DFT results

Calculations on SnPtO<sub>4</sub> (Cmmm, orthorhombic) (-1.5% (100) biaxial strain) with mBEEF yield an energy relative to the unstrained cell of 11.68 meV/atom and a mean in-plane stress, positive in tension of -9.903 GPa. With DFT-r2SCAN, we obtain for Fe<sub>6</sub>In<sub>2</sub>SnSb (P-6m2, hexagonal) (spin-unpolarized) a lattice constant a of 4.205 Å, a lattice constant c of 9.943 Å, a density of 8.783 g/cm³ and a mean distance to the nearest neighbour of 2.431 Å. With DFT-r2SCAN, we obtain for SrCaSnGeSe<sub>4</sub> (P1, triclinic) an energy relative to the P2/m order of -32.44 meV/atom. With DFT-HSE06, we obtain for SrTl<sub>2</sub>MoWO<sub>8</sub> (R3m, rhombohedral) a density of 6.346 g/cm³, a mean distance to the nearest neighbour of 1.960 Å, a lattice constant a of 6.146 Å, a lattice constant c of 21.70 Å and a mean distance from the Sr site to its 6 nearest neighbours of 2.612 Å.